Crystal	Functional	TS Rh···P distance (bond cleavage) [Å]	Absolute value of the transition-state imaginary frequency, frozen slab [cm⁻¹]	q_Bader(ads) at the TS [e]	ZPE(TS) − ZPE(reactant state) [eV]
RhCl(PF3)* → RhCl* + PF3* on Rh(111)	rev-vdW-DF2	3.26	41	-0.23	-0.02
RhH(PF3)* → RhH* + PF3* on Si-terminated RhSi(011) (MnP type, lattice parameters b < a < c)	rev-vdW-DF2	3.78	67	-0.90	-0.05